First-principles data

trigonal Ca3Zn2Ga in #164, -0.5% biaxial strain in the (10-10) plane by r2SCAN meta-GGA → calculated VBM–CBM gap 0.00 eV
tetragonal Mn2Fe3Pt5 in #123 by MACE-MPA-0 (machine-learned potential) (remark: not the ground state; without LO-TO splitting) → maximum zone-center phonon frequency (no LO-TO splitting) 244 cm-1
orthorhombic TaAu in #67 by r2SCAN meta-GGA → electronic density of states near the Fermi level (within about 0.2 eV) 0.668 states/eV per atom, average Fermi velocity 5.052 10⁵ m/s, VRH shear modulus G 31.80 GPa, modulus of elasticity (Hill average) 90.27 GPa, Poisson's ratio ν_H in the Hill approximation 0.419, polycrystalline longitudinal sound velocity 3.586 km/s
rhombohedral Rb3SbF6 in #146, +2% biaxial strain in the (0001) plane by r2SCAN meta-GGA → electron effective mass 1.20 mₑ
trigonal Hf3SnSe7Te in #156 by HSE06 hybrid DFT (remark: doubtful: it includes the strain energy of another functional's geometry) → heat of formation -1.19 eV/atom
Ba2HgAs2 in Cmc21, -2.4% biaxial strain in the (001) plane, other dimensions held by GW (G0W0@r²SCAN) → calculated VBM–CBM gap 0.60 eV
L12 Ni3Fe, +1.5% biaxial strain in the (111) plane by PBEsol+DMFT → max. long-lived d moment (PM state) 2.597 μB, largest unscreened (instantaneous) d-shell local moment 2.797 μB
trigonal Mo2Si in #162 by r2SCAN meta-GGA → volume per atom 17.6 Å³/atom
InSe in I4/mmm, -2% biaxial strain in the (110) plane by r2SCAN meta-GGA → out-of-plane strain normal to (110) 1.064 %
monoclinic TiVCr2N4 in #6 by HSE06 hybrid DFT (remark: doubtful) → calculated VBM–CBM gap 0.00 eV
Sc2Sb2STe5, atomically thin sheet by DFT-LDA (remark: doubtful) → valence band maximum below the vacuum level 5.22 eV
tetragonal SrMoS4 in #141, +3% biaxial strain in the (001) plane by vdW-DF-cx → electron effective mass 0.60 mₑ
tetragonal dinickel phosphide in #140 by SCAN (remark: doubtful: it includes the strain energy of another functional's geometry) → heat of formation -0.27 eV/atom; vs experiment: Ni2P (P-62m): formation enthalpy -44 kcal/mol (298 K)
Na4GaCl5 in C2/m, -1% biaxial strain in the (001) plane by HSE06 hybrid DFT → volume per atom 23.5 Å³/atom
orthorhombic PdCuBiSeS in #36 by BEEF-vdW → electronic density of states near the Fermi level (within about 0.2 eV) 0.631 states/eV per atom
monoclinic Pt4MgGa5 in #8 by r2SCAN meta-GGA → lattice parameter a 12.95 Å, cell length b 4.229 Å, length of lattice vector c 7.317 Å, density 11.58 g/cm3, average nearest-neighbor distance 2.554 Å, lattice parameter β (conventional cell) 124.4 deg